| crystal | symmetry | case | theory | S K-edge XANES first-peak cross section (BSE) [Mb] |
|---|---|---|---|---|
| trifluorosulfonium tetrafluoroborate | No. 62 | element: S | the Bethe-Salpeter equation for an X-ray absorption spectrum (on r2SCAN's bands) | 1.45 |